## ZrCu$_{2}$S$_{3}$ (space group P2$_{1}$/m), 2D sheet, 2-layer
HISS results
remark: doubtful: the cells may differ in a second way, such as a distortion that only some of them made, so their differences needn't come from the stated change
calculated lowest direct bandgap: 1.761 eV

## (100)-oriented ordered InP$_{0.4}$As$_{0.2}$Sb$_{0.4}$ surface (space group Imm2), 4.4-Å-thick slab
HSE06 results
calculated lowest direct bandgap: 2.096 eV

## (100)-oriented AuKBr$_{3}$ surface (space group C2/m), 21.5-Å-thick slab
HSE06 results
calculated lowest direct bandgap: 1.215 eV

## Mg2SeTe (space group P3m1), (11-20) surface, 11.0 Å film
HSE06 results
calculated lowest direct bandgap: 3.276 eV

## Ga$_{3}$NP$_{2}$ (space group Imm2)
PBEsol+D3(BJ) results
calculated lowest direct bandgap: 0.233 eV

## (11$\bar{2}$0)-oriented In$_{4}$ZnP$_{4}$S surface (space group R3m), 6.2-Å-thick slab
HSE12s results
calculated lowest direct bandgap: 1.299 eV

## Ge2Si3 (space group C2/c), (110) surface, 9.3 Å film, hydrogen-capped
HSEsol results
calculated lowest direct bandgap: 2.721 eV

## (100)-oriented Cs$_{2}$N$_{3}$Br surface (space group P4/mbm), 12.5-Å-thick slab
HSE06 results
calculated lowest direct bandgap: 4.857 eV

## (100)-oriented SnPb$_{4}$S$_{3}$Se$_{2}$ surface (space group Imm2), 8.4-Å-thick slab
EV93 results
calculated lowest direct bandgap: 1.374 eV

## ordered SnS$_{1.5}$Se$_{0.5}$ (space group P$\bar{1}$), 2D sheet, 1 monolayer
HSE06+D3 results
calculated lowest direct bandgap: 2.196 eV

## (100)-oriented AlHg$_{2}$AgSe$_{4}$ surface (space group I$\bar{4}$2m), 9.0-Å-thick slab
rMS-RPBEl results
calculated lowest direct bandgap: 1.482 eV

## Al$_{3}$RhS$_{6}$ (space group R$\bar{3}$)
rev-vdW-DF2 results
calculated lowest direct bandgap: 1.078 eV